Computed values

Within PBEsol on rescaled r2SCAN geometries, a freestanding 1.28-nm-thick (100)-oriented thin film of NiSi (space group Pnma, orthorhombic) (20 atomic layers, both faces Si-terminated and cut 0.87 Å above the next Ni layer, with 5.4 Cl atoms/nm² adsorbed in an ordered layer on the top face) (remark: not checked against measurements) is found to have an adsorption energy per Cl atom (against ½ Cl2, negative if bound, without zero-point energy) of -2.23 eV.
Within r2SCAN, a freestanding 0.67-nm-thick (100)-oriented thin film of NbP (space group I4₁md, tetragonal) (4 atomic layers, with 2.6 Cl atoms/nm² adsorbed in an ordered layer on the top face) (remark: not checked against measurements) is found to have an adsorption energy per Cl atom (against ½ Cl2, negative if bound, without zero-point energy) of -3.90 eV.